## α-cristobalite SiO<sub>2</sub>(101) surface with 4.9 single silanol groups per nm², N atom (in C12H34N4Zr; bonded to H, 2 C and Zr) of reacted Zr(NEtMe)4 (turned into C12H34N4Zr (with H2 from the slab, on O)), adsorbed at an areal density of 0.61/nm²
r²SCAN ΔSCF on r²SCAN+rVV10 geometries results
remark: its lab check passed, but had no case like this; other products may be lower
binding energy E<sub>b</sub> of the nitrogen 1s level with respect to the vacuum level of the surface without adsorbates (calibrated to one measured line): 405.67 eV

## OH-terminated m-HfO<sub>2</sub>(-111) (terminal OH: 2.3 nm⁻², bridging OH: 2.3 nm⁻²), N atom (in C3H8HfN; bonded to 2 C and Hf) of the adsorbed product of the step O-H* + (O)2Hf(NEtMe)2* → (O)3Hf(NEtMe)* + HNEtMe (earlier: Hf(NEtMe)4 binds at O-H and loses NEtMe as HNEtMe, then the grafted group loses NEtMe as HNEtMe to another O-H), adsorbed at an areal density of 0.76/nm²
HSE06 ΔSCF on r²SCAN+rVV10 geometries results
remark: its lab check passed, but had no case like this; the product may have lower forms
binding energy E<sub>b</sub> of the nitrogen 1s level with respect to the vacuum level of the surface without adsorbates (calibrated to one measured line): 402.91 eV

## NH<sub>2</sub>/NH-terminated a-Si<sub>3</sub>N<sub>4</sub> (4.3 NH<sub>2</sub> nm⁻², 4.3 NH nm⁻²), surface N atom (bonded to 3 Si; 3.6 Å below the adsorbate-free surface's top heavy atom) beside reacted MeSO3H (split into CH3O3S (on Si) and H (on N)), adsorbed at an areal density of 0.86/nm²
PBEsol ΔSCF on r²SCAN+rVV10 geometries results
remark: its lab check passed, but had no case like this; one small patch, and a learned potential made the glass; the surface is metastable, as it has a lower form; other products may be lower
binding energy E<sub>b</sub> of the nitrogen 1s level with respect to the vacuum level of the surface without adsorbates (calibrated to one measured line): 401.30 eV
ΔBE(N 1s) vs. the substrate peak: 0.14 eV